First-principles data

According to rev-vdW-DF2, the band of the antisymmetric Sn-O stretch of OH bonded to Sn (one mode per cell) at the reacting site before the step Sn-O-H* + HfCl4 → Sn-O-HfCl3* + HCl (earlier: SnCl4 binds at O-H and loses Cl as HCl, then H2O replaces the grafted group's Cl with OH, releasing HCl (three times)) on α-cristobalite SiO2(101) with 4.9 single silanols per nm² (1.6 nm² cell) has a d_avg of the bonds involved in the stretching mode of 2.006 Å.